{"compound": "low-density a-InGaZnO4 (ρ = 5.24 g/cm³)", "system": "O atom (of a hydroxyl; neighbours Ga at 1.89 Å (which has 4 O), In at 2.31 Å (4 O); H at 0.975 Å; 0.97 Å from the defect) at interstitial H (charge -1; as a hydroxyl; nearest metals Ga at 2.5 Å, In at 2.8 Å, Zn at 3.1 Å, Ga at 3.2 Å and Zn at 5.4 Å)", "method": "DFT-r2SCAN", "remark": "such values missed their lab check; a learned potential made the glass; it may ionize in a larger cell; metals trap two of the electrons, and in HSE06 such forms are almost never as stable as charge +1; includes a lasting rearrangement of the glass", "¹⁷O quadrupolar coupling constant C_Q [MHz]": -6.48, "asymmetry parameter of the nuclear quadrupole interaction": 0.69}
{"compound": "HNEtMe adsorbed on amorphous HfO2 with 6.7 OH per nm²", "system": "undissociated, 0.84 molecules/nm²", "method": "r2SCAN+rVV10", "remark": "one small patch, and a learned potential made the glass", "net charge of the adsorbed species by Bader partitioning [e]": 0.05, "change in vacuum level on adsorption [eV]": -0.41}
{"compound": "a-SiO2 with F coverage of 4.1 nm⁻²", "system": "C atom (in C2H6Al; bonded to 3 H and Al; one of 2 alike) of reacted AlMe3 (split into C2H6Al (on F and O) and CH3 (on Si)), coverage 0.69 × 10¹⁴ cm⁻²", "method": "PBEsol ΔSCF on r2SCAN+rVV10 geometries", "remark": "its lab check passed, but had no case like this; one small patch, and a learned potential made the glass; the surface is metastable, as it has a lower form; other products may be lower", "C 1s core ionization energy (relative to the vacuum level of the surface with no adsorbate, calibrated using one experimental peak) [eV]": 289.62}
{"compound": "Si(100)-(2×1):H with one H per dimer atom", "system": "reaction [C4H9O3P]H* + MoO2Cl2 → [C4H9O3P]MoO2Cl* + HCl at a full inhibitor layer of butylphosphonic acid (bound by BuPO3H2 + H* → PC4H10O3* + H2; 5.1 per nm²), in-plane cell area 1.18 nm², pressure of the gas 10 Pa", "method": "transition-state theory on HSE06-D3(BJ)//r2SCAN+rVV10", "remark": "not checked against measurements; from a constrained structure, not a true saddle; the products lie above the transition state; with estimated vibrations", "Arrhenius activation energy referenced to the adsorbed state at 400 °C [eV]": 1.50, "log10[k(400 °C)/s⁻¹] for the adsorbed precursor state reacting": 1.1, "log10 of the reaction probability per surface collision at 400 °C": -13.8}